wurtzite ZnO (P63mc), Li on Zn's site next to Li on Zn's site, charge -1, spin 1/2, about C1 symmetry, nucleus: Zn with 4 O at 1.94 to 1.99 Å, 1.99 Å from the atom with the most spin / HSE06 / ⁶⁷Zn electric quadrupole coupling e²qQ/h: 11.6 MHz / electric field gradient asymmetry parameter: 0.18 / local spin population from Voronoi analysis: 0.007 electrons / PAW-sphere s spin population of the atom: -0.005 electrons / net p-electron spin within the atom's projector augmented-wave sphere: -0.007 electrons / d-orbital spin population in the atom's PAW sphere: 0.019 electrons
monoclinic InGaZnO4 (P2/m), substitutional rhenium impurity at the gallium site (Re(Ga)), Ga and Zn ordered in rows, charge +2, spin 1, about Cs symmetry, nucleus: Zn with 4 O at 1.93 to 2.07 Å, 3.29 Å from the atom with the most spin, mean of 2 alike / r2SCAN on HSE06 geometries / ⁶⁷Zn electric quadrupole coupling e²qQ/h: 14.4 MHz / local spin population from Voronoi analysis: 0.006 electrons